Simulation summary

* trigonal tellurium (10-11) (P3$_{1}$21), 14.8 Å film: DFT-HSE06 theoretical E$_{g}$ 0.00 eV [expt.: bulk Te (P3121): band gap 0.33 eV (298 K)]